First-principles data

DFT (r2SCAN) predicts that the (0001) facet of Ni$_{3}$Au$_{6}$In$_{17}$Ga in #157 (slab: large) has an adsorption energy of COOH by r2SCAN of -0.59 eV, an adsorption energy of HCOO by r2SCAN of -1.49 eV and an adsorption energy of COOH less that of HCOO by r2SCAN of 0.9 eV. DFT (r2SCAN) predicts that the (110) facet of CsCl-type CoGa (slab: large) has an adsorption energy of COOH by r2SCAN of -1.03 eV, an adsorption energy of HCOO by r2SCAN of -1.51 eV and an adsorption energy of COOH less that of HCOO by r2SCAN of 0.47 eV. DFT (r2SCAN) predicts that the (001) surface of NiPSe in Pbca has an adsorption energy of COOH by r2SCAN of -0.45 eV, an adsorption energy of HCOO by r2SCAN of -0.73 eV and an adsorption energy of COOH less that of HCOO by r2SCAN of 0.28 eV. DFT (r2SCAN) gives the (0001) surface of CoTe3 in P-31m (slab: large) an adsorption energy of COOH by r2SCAN of -0.46 eV, an adsorption energy of HCOO by r2SCAN of -0.51 eV and an adsorption energy of COOH less that of HCOO by r2SCAN of 0.05 eV. DFT (r2SCAN) gives CsAg$_{2}$Te$_{2}$ in #62 an adsorption energy of COOH by r2SCAN of -0.83 eV, an adsorption energy of HCOO by r2SCAN of -0.78 eV and an adsorption energy of COOH less that of HCOO by r2SCAN of -0.06 eV.